trigonal SiO2 (P3_121, No. 152), alpha-quartz form, loaded perpendicular to (11-20), transverse cell dimensions held constant; r2SCAN; separation of the silicon–oxygen neighbours most extended by the load at 15% applied tensile strain: 1.668 Å; separation of the silicon–oxygen neighbours most extended by the load at 15.8% applied tensile strain: 1.675 Å; separation of the silicon–oxygen neighbours most extended by the load at 16.5% applied tensile strain: 1.681 Å; separation of the silicon–oxygen neighbours most extended by the load at 18% applied tensile strain: 1.693 Å; separation of the silicon–oxygen neighbours most extended by the load at 21% applied tensile strain: 1.720 Å; separation of the silicon–oxygen neighbours most extended by the load at 24% applied tensile strain: 1.750 Å